MgMn$_2$P$_2$ in I4/mmm, No. 139 was studied in r²SCAN, where its formation energy equals -0.52 eV/atom.
europium thiosilicate in P2$_1$/m, No. 11 was studied in PBE, where its formation energy equals -1.54 eV/atom.